DFT results

La2Zn2Al3 (C2/m, no. 12) by r2SCAN => shear modulus 42.6 GPa, Young's modulus 104 GPa, Poisson ratio 0.22, density 5.28 g/cm³, hydrostatic bulk modulus 61.3 GPa, universal anisotropy index 0.83
TaRu4Ga3 (I4/mmm, no. 139) by r2SCAN => shear modulus 119 GPa, Young's modulus 306 GPa, Poisson ratio 0.29, density 11.8 g/cm³, hydrostatic bulk modulus 244 GPa, universal anisotropy index 0.01
CuZn3 (Pmm2, no. 25) by r2SCAN => shear modulus 56.9 GPa, Young's modulus 146 GPa, Poisson ratio 0.29, density 8.19 g/cm³, hydrostatic bulk modulus 114 GPa, universal anisotropy index 0.15
BaMgPt (P4/nmm, no. 129) by r2SCAN => shear modulus 16.4 GPa, Young's modulus 42.2 GPa, Poisson ratio 0.29, density 7.26 g/cm³, hydrostatic bulk modulus 29.1 GPa, universal anisotropy index 1.9
pyrite-type PdSe2 by r2SCAN => shear modulus 13.7 GPa, Young's modulus 39.2 GPa, Poisson ratio 0.43, density 7.24 g/cm³, hydrostatic bulk modulus 91.1 GPa, universal anisotropy index 5.1; vs measured: PdSe2 (distorted pyrite-type orthorhombic, Pbca): density = 6.77 g/cm³
LaPt2Zn (R-3m, no. 166) by r2SCAN => shear modulus 37.9 GPa, Young's modulus 102 GPa, Poisson ratio 0.34, density 11.9 g/cm³, hydrostatic bulk modulus 107 GPa, universal anisotropy index 0.16
LaNi2Cu2 (I4/mmm, no. 139) by r2SCAN => shear modulus 29.2 GPa, Young's modulus 80.2 GPa, Poisson ratio 0.37, density 8.03 g/cm³, hydrostatic bulk modulus 104 GPa, universal anisotropy index 0.41
AgAl5 (P-3m1, no. 164) by r2SCAN => shear modulus 29.7 GPa, Young's modulus 80.8 GPa, Poisson ratio 0.36, density 4.16 g/cm³, hydrostatic bulk modulus 96.1 GPa, universal anisotropy index 0.51
CsCl-type ScAl by r2SCAN => shear modulus 47.1 GPa, Young's modulus 119 GPa, Poisson ratio 0.26, density 3.12 g/cm³, hydrostatic bulk modulus 81.9 GPa, universal anisotropy index 6.5
YAu4Si2 (Cmmm) by r2SCAN => shear modulus 31.8 GPa, Young's modulus 87.9 GPa, Poisson ratio 0.38, density 12.1 g/cm³, hydrostatic bulk modulus 122 GPa, universal anisotropy index 1.2
CaLa2Pd4Ge3 (P-4m2, no. 115) by r2SCAN => shear modulus 22.0 GPa, Young's modulus 61.0 GPa, Poisson ratio 0.39, density 7.68 g/cm³, hydrostatic bulk modulus 90.9 GPa, universal anisotropy index 0.44
Y2Pd3PtAl4 (P-4m2, no. 115) by r2SCAN => shear modulus 22.6 GPa, Young's modulus 63.8 GPa, Poisson ratio 0.41, density 7.24 g/cm³, hydrostatic bulk modulus 117 GPa, universal anisotropy index 1.7
RuC3O3Br2 (C2/m, no. 12) by r²SCAN+rVV10 => shear modulus 5.9 GPa, Young's modulus 15.3 GPa, Poisson ratio 0.30, density 3.37 g/cm³, hydrostatic bulk modulus 13.0 GPa, universal anisotropy index 0.89
YRh5SnP2 (P4/mmm, no. 123) by r2SCAN => shear modulus 103 GPa, Young's modulus 259 GPa, Poisson ratio 0.26, density 9.40 g/cm³, hydrostatic bulk modulus 184 GPa, universal anisotropy index 0.12
CaMgS2 (R-3m, no. 166) by r2SCAN => shear modulus 45.4 GPa, Young's modulus 112 GPa, Poisson ratio 0.23, density 2.63 g/cm³, hydrostatic bulk modulus 69.6 GPa, universal anisotropy index 0.01
Ca2RuO4 (I4/mmm, no. 139) by r2SCAN => shear modulus 77.4 GPa, Young's modulus 200 GPa, Poisson ratio 0.29, density 4.62 g/cm³, hydrostatic bulk modulus 161 GPa, universal anisotropy index 1.0
ZrPd2Au6 (C2/m) by r2SCAN => shear modulus 39.2 GPa, Young's modulus 109 GPa, Poisson ratio 0.38, density 15.9 g/cm³, hydrostatic bulk modulus 157 GPa, universal anisotropy index 0.47
V7Rh (I4/mmm, no. 139) by r2SCAN => shear modulus 68.3 GPa, Young's modulus 185 GPa, Poisson ratio 0.36, density 7.25 g/cm³, hydrostatic bulk modulus 214 GPa, universal anisotropy index 0.64
Sr2La3PaN6 (C2/m) by r2SCAN => shear modulus 58.8 GPa, Young's modulus 150 GPa, Poisson ratio 0.28, density 6.95 g/cm³, hydrostatic bulk modulus 111 GPa, universal anisotropy index 0.53
ZrTi2Ni9 (R-3m, no. 166) by r2SCAN => shear modulus 95.1 GPa, Young's modulus 247 GPa, Poisson ratio 0.30, density 8.34 g/cm³, hydrostatic bulk modulus 204 GPa, universal anisotropy index 0.16
MgAs4 (P4_12_12, no. 92) by r2SCAN => shear modulus 30.6 GPa, Young's modulus 76.0 GPa, Poisson ratio 0.24, density 4.58 g/cm³, hydrostatic bulk modulus 49.2 GPa, universal anisotropy index 0.22; vs measured: density = 4.62 g/cm³
AuSn4Se2S (P2/m, no. 10) by r²SCAN+rVV10 => shear modulus 24.1 GPa, Young's modulus 63.9 GPa, Poisson ratio 0.33, density 7.33 g/cm³, hydrostatic bulk modulus 60.6 GPa, universal anisotropy index 2.7
Sc4GeTe2Se (P2/m) by r2SCAN => shear modulus 48.0 GPa, Young's modulus 118 GPa, Poisson ratio 0.23, density 5.27 g/cm³, hydrostatic bulk modulus 74.0 GPa, universal anisotropy index 0.52
Sr3Ga2S6 (C2/c, no. 15) by r2SCAN => shear modulus 21.3 GPa, Young's modulus 54.1 GPa, Poisson ratio 0.27, density 3.63 g/cm³, hydrostatic bulk modulus 39.3 GPa, universal anisotropy index 0.65
V2Cr3Si3 (Ibam, no. 72) by r2SCAN => shear modulus 115 GPa, Young's modulus 262 GPa, Poisson ratio 0.14, density 5.59 g/cm³, hydrostatic bulk modulus 121 GPa, universal anisotropy index 0.12
La4CTe2S (P2/m) by r²SCAN+rVV10 => shear modulus 40.7 GPa, Young's modulus 103 GPa, Poisson ratio 0.27, density 6.30 g/cm³, hydrostatic bulk modulus 72.9 GPa, universal anisotropy index 1.1
Pb2GeS4 (P2_1/c, no. 14) by r²SCAN+rVV10 => shear modulus 12.6 GPa, Young's modulus 32.9 GPa, Poisson ratio 0.31, density 5.72 g/cm³, hydrostatic bulk modulus 25.4 GPa, universal anisotropy index 2.3
Ca4Zn2Ga (R-3m, no. 166) by r2SCAN => shear modulus 17.6 GPa, Young's modulus 44.0 GPa, Poisson ratio 0.25, density 3.08 g/cm³, hydrostatic bulk modulus 29.1 GPa, universal anisotropy index 0.14
LaInF6 (Fm-3m, no. 225) by r2SCAN => shear modulus 26.0 GPa, Young's modulus 70.0 GPa, Poisson ratio 0.35, density 3.57 g/cm³, hydrostatic bulk modulus 75.6 GPa, universal anisotropy index 11
DyCuSi (P6_3/mmc, no. 194) by r2SCAN => shear modulus 62.7 GPa, Young's modulus 156 GPa, Poisson ratio 0.25, density 7.64 g/cm³, hydrostatic bulk modulus 98.9 GPa, universal anisotropy index 0.68
Sc3AgGa (Cmcm, no. 63) by r2SCAN => shear modulus 39.8 GPa, Young's modulus 102 GPa, Poisson ratio 0.28, density 5.04 g/cm³, hydrostatic bulk modulus 77.7 GPa, universal anisotropy index 0.90
Hf2TiNiIr2Al3 (Amm2, no. 38) by r2SCAN => shear modulus 91.2 GPa, Young's modulus 234 GPa, Poisson ratio 0.28, density 10.8 g/cm³, hydrostatic bulk modulus 178 GPa, universal anisotropy index 0.26